DFT results

| compound | system | functional | remark | log10 of the rate constant of the reaction from the adsorbed state in s⁻¹ (250 °C) |
|---|---|---|---|---|
| β-Si$_{3}$N$_{4}$(0001) surface terminated with 6.0 OH nm⁻² and 6.0 NH nm⁻² | reaction Ru(tmm)(CO)3 → Ru(tmm)(CO)2* + CO (Ru(tmm)(CO)3 = tricarbonyl(trimethylenemethane)ruthenium) at a full inhibitor layer of bis(dimethylamino)dimethylsilane (bound by SiMe2(NMe2)2 + H* → SiC4H12N* + C2H7N; 2.0 per nm²), supercell area 1.50 nm², p$_{gas}$ = 10 Pa | transition-state theory on ωB97M-V//r²SCAN+rVV10 | not checked against measurements; from a constrained structure, not a true saddle; the slab has a lower form; with estimated vibrations | -18.2 |